DFT results

We ran r²SCANh on Ba2SrPb2Nb4O15 in P3m1 (remark: doubtful: it includes the strain energy of another functional's geometry) and found that its energy of mixing from Ba3Pb2Nb4O15 and Sr3Pb2Nb4O15 in the P3m1 structure is -1.570 meV/atom.